Q: What does PBE+D3(BJ) give for an atomically thin sheet of NbNBr (P3m1, #156) (1 layer) (remark: doubtful)?
A: The electron work function is 4.8 eV.

Q: What does LDA give for the (100) facet of VO<sub>2</sub>(R) (6.8 Å film)?
A: The electron work function is 5.8 eV.
Experimentally, VO2 (P21/c) has a work function of 4.81 eV.